DFT results

1. initially bare Ag(111), after adsorbing 6.9 Br per nm², 0.86 nm² cell: r2SCAN+rVV10 (remark: a rebuilt layer, which a real surface needn't reach; from a provisional projection) mean ICOHP of the intact back bonds to Ag before the modification (lifted surface Ag bonded to 2 Br of the added atoms) -0.67 eV, mean ICOHP of the intact back bonds to Ag after the modification (lifted surface Ag bonded to 2 Br of the added atoms) -0.27 eV